DD-PBE0 on HSE06 geometries gives a pair made of interstitial fluorine and an arsenic atom occupying a silicon lattice site in α-quartz SiO2 (charge -1, spin 1/2, about C1 symmetry, nucleus: As with 4 O at 1.77 to 1.86 Å and 1 F at 1.84 Å, part of the defect and with the most spin) (remark: this charge is never the stable one) a ⁷⁵As NQCC of -86.1 MHz and a spin density integrated over the atom's Voronoi cell of 0.444 electrons.
HSE gives antisite gallium on the arsenic sublattice in GaAs (charge +1, spin 3/2, about Td symmetry, nucleus: As with 4 Ga at 2.45 to 2.46 Å, 6.94 Å from the atom with the most spin, mean of 12 alike) (remark: the ground state is unsure) a ⁷⁵As NQCC of -1.61 MHz, a quadrupolar asymmetry parameter η_Q of 0.01, a spin density integrated over the atom's Voronoi cell of 0.002 electrons and a site-projected net spin of p character (PAW sphere) of 0.002 electrons.
HSE predicts that a pair made of interstitial hydrogen and an arsenic atom occupying a silicon lattice site in 4H-SiC [P63mc, #186] (4H polytype, charge +1, spin 1/2, on the quasi-cubic site of Si, about Cs symmetry, nucleus: As with 3 C at 1.92 Å, part of the defect and with the most spin) (remark: this charge is never the stable one) has a ⁷⁵As NQCC of 10.2 MHz, a quadrupolar asymmetry parameter η_Q of 0.82, a spin density integrated over the atom's Voronoi cell of 0.377 electrons, a N_s↑ − N_s↓ in the atom's PAW sphere of 0.070 electrons, a site-projected net spin of p character (PAW sphere) of 0.219 electrons and a d-projected spin magnetization within the atom's PAW sphere of -0.001 electrons.